Simulation summary

| Compound | System | Functional | Remark | Result |
|---|---|---|---|---|
| the aqueous cleavage of the Ge-O bond of Ge(GeH3)(OH)2-OGeH3 (a cluster model of germanium's native oxide) by HF with H3O⁺ | 3 further explicit waters, etchant at 1 mol/L, its parts already together, associative path | ωB97M-V/C-PCM//B3LYP-D4 | this method missed its lab check | free energy of activation ΔG_act (25 °C, max. rise from reactants or any prior minimum) 27.5 kJ mol⁻¹; lg(k/s⁻¹) per bond from Eyring theory at 25 °C and c(preassociated etchant) = 1 mol/L 8.0 |
| Ge(GeH₃)₃-H + H₂O₂ + HCl in water, oxidation at the Ge-H bond (cluster model of germanium) | 3 further explicit waters, etchant at 1 mol/L, its parts already together, one-step oxidation | ωB97M-V/C-PCM//B3LYP-D4 | this method missed its lab check; ωB97M-V's barriers for Ge and SiGe are far above those from measured etch rates | free energy of activation ΔG_act (25 °C, max. rise from reactants or any prior minimum) 136.9 kJ mol⁻¹; lg(k/s⁻¹) per bond from Eyring theory at 25 °C and c(preassociated etchant) = 1 mol/L -11.2 |
| the aqueous oxidation of the Si-Ge bond of Si(OH)F2-GeH3 (a cluster model of SiGe) by HO2⁻ | 3 further explicit waters, etchant at 1 mol/L, multistep oxidation | PBE0-D3(BJ)/SMD//B3LYP-D4 | this method missed its lab check; another of the molecules may react from a side branch more easily; rough, as its top isn't a saddle; ωB97M-V's barriers for Ge and SiGe are far above those from measured etch rates | free energy of activation ΔG_act (25 °C, max. rise from reactants or any prior minimum) 47.3 kJ mol⁻¹; base-10 logarithm of the per-bond Eyring rate in s⁻¹ at 25 °C and an etchant concentration of 1 mol L⁻¹ 4.5 |
| aqueous cleavage of the Si-O bond of Si(OH)F2-OH by F⁻ with NH4⁺ | 3 further explicit waters, etchant at 1 mol/L, its parts already together, associative path | DLPNO-CCSD(T)/CBS//B3LYP-D4 plus ωB97M-V/SMD solvation | this method missed its lab check | free energy of activation ΔG_act (25 °C, max. rise from reactants or any prior minimum) 58.2 kJ mol⁻¹; lg(k/s⁻¹) per bond from Eyring theory at 25 °C and c(preassociated etchant) = 1 mol/L 2.6 |
| water-induced Si–Si bond scission in the Si(OH)₃-SiF₃ cluster model of silicon in aqueous solution | 3 further explicit waters, in pure water, associative path | ωB97M-V/SMD//B3LYP-D4 | this method missed its lab check | free energy of activation ΔG_act (25 °C, max. rise from reactants or any prior minimum) 50.6 kJ mol⁻¹; per-bond log10 TST rate (rate in s⁻¹) in water alone at T = 25 °C 3.9 |
| aqueous scission of the Si-Si bond in SiH(OH)-Si by water, assisted by H₃PO₄, on the edge of a 10-atom silicon cage terminated with H, a cluster model of Si (100) | 3 further explicit waters, etchant at 1 mol/L, associative path | r2SCAN-D4/SMD//B3LYP-D4 | this method missed its lab check | free energy of activation ΔG_act (25 °C, max. rise from reactants or any prior minimum) 92.8 kJ mol⁻¹; base-10 logarithm of the per-bond Eyring rate in s⁻¹ at 25 °C and an etchant concentration of 1 mol L⁻¹ -3.5 |
| aqueous cleavage of the Si-Si bond of SiH(OH)-SiH2 in the ring SiH(OH)(SiH2)5 (a cluster model of amorphous silicon) by F⁻ | 3 further explicit waters, etchant at 1 mol/L, associative path | PBE0-D3(BJ)/SMD//B3LYP-D4 | this method missed its lab check; rough, as its top isn't a saddle | free energy of activation ΔG_act (25 °C, max. rise from reactants or any prior minimum) 51.9 kJ mol⁻¹; base-10 logarithm of the per-bond Eyring rate in s⁻¹ at 25 °C and an etchant concentration of 1 mol L⁻¹ 3.7 |
| breaking of the Ge-Si bond in a cluster model of SiGe, GeH₂(SiH₃)-SiH₃, on reaction with HF₂⁻ in the aqueous phase | 1 further explicit water, etchant at 1 mol/L, direct path with no adduct | r2SCAN-D4/SMD//B3LYP-D4 | this method missed its lab check; with so few waters the barrier may be far off; ωB97M-V's barriers for Ge and SiGe are far above those from measured etch rates | free energy of activation ΔG_act (25 °C, max. rise from reactants or any prior minimum) 152.8 kJ mol⁻¹; base-10 logarithm of the per-bond Eyring rate in s⁻¹ at 25 °C and an etchant concentration of 1 mol L⁻¹ -14.0 |
| Sn–O bond cleavage in Sn(OH)F₂-OSn(OH)₃ (a cluster model of SnO₂) by F⁻ in aqueous solution | 3 further explicit waters, etchant at 1 mol/L, a path on which the metal first binds the new group | ωB97M-V/SMD//B3LYP-D4 | this method missed its lab check; the metal has fewer neighbors than in many solids, so may react far more easily than its film; the metal may hold too few waters; ωB97M-V's barriers on metals are below measured ones; forms with a further bridge, which can be much lower, were left out | free energy of activation ΔG_act (25 °C, max. rise from reactants or any prior minimum) 68.5 kJ mol⁻¹; base-10 logarithm of the per-bond Eyring rate in s⁻¹ at 25 °C and an etchant concentration of 1 mol L⁻¹ 0.8 |
| Mo–O bond cleavage in MoO₂(OH)-OMoO₂OH (a cluster model of MoO₃) by F⁻ in aqueous solution | no further explicit waters, etchant at 1 mol/L, a path on which the metal first binds the new group | ωB97M-V/C-PCM//B3LYP-D4 | this method missed its lab check; the vibrations don't confirm a saddle; the metal has fewer neighbors than in many solids, so may react far more easily than its film; the metal may hold too few waters; with so few waters the barrier may be far off; ωB97M-V's barriers on metals are below measured ones; forms with a further bridge, which can be much lower, were left out | free energy of activation ΔG_act (25 °C, max. rise from reactants or any prior minimum) 24.1 kJ mol⁻¹; base-10 logarithm of the per-bond Eyring rate in s⁻¹ at 25 °C and an etchant concentration of 1 mol L⁻¹ 8.6 |
| the aqueous oxidation of the Si-Si bond of SiH(OH)-Si on an edge of a ten-atom cage cut from silicon and capped with H, as on a (100) face (a cluster model of silicon) by H2O2 with HCl | 3 further explicit waters, etchant at 1 mol/L, its parts already together, multistep oxidation | PBE0-D3(BJ)/SMD//B3LYP-D4 | this method missed its lab check | free energy of activation ΔG_act (25 °C, max. rise from reactants or any prior minimum) 94.8 kJ mol⁻¹; lg(k/s⁻¹) per bond from Eyring theory at 25 °C and c(preassociated etchant) = 1 mol/L -3.8 |
| the aqueous cleavage of the Si-C bond of Si(CH3)(OH)2-CH3 (a cluster model of a low-k organosilicate) by HF | 3 further explicit waters, etchant at 1 mol/L, dissociative path | ωB97M-V/C-PCM//B3LYP-D4 | this method missed its lab check | free energy of activation ΔG_act (25 °C, max. rise from reactants or any prior minimum) 168.7 kJ mol⁻¹; base-10 logarithm of the per-bond Eyring rate in s⁻¹ at 25 °C and an etchant concentration of 1 mol L⁻¹ -16.8 |